Calculated properties

1. CaCo3B2 in P6/mmm, neutral C interstitial, 36-atom cell, from the pure elements: HSE06 (remark: doubtful: it includes the strain energy of another functional's geometry) formation enthalpy 2.60 eV
2. WCr7 in R-3m, rhombohedral, neutral Cr monovacancy (next to 7 Cr and 1 W), 32-atom cell, Cr-rich growth conditions: PBEsol (remark: doubtful: the cells may be in different spin or electronic states, so their differences needn't come from the stated change) formation enthalpy 2.93 eV
3. Ti3Se5 in P-1, triclinic, neutral Se monovacancy (site 4 of 5), 32-atom cell, Ti-rich growth conditions: PET-MAD-S 1.6 (machine-learned potential) formation enthalpy 1.10 eV
4. UAsTe in P4/nmm, neutral U vacancy, 24-atom cell, from the pure elements: r2SCAN (remark: doubtful: it includes the strain energy of another functional's geometry) formation enthalpy 3.63 eV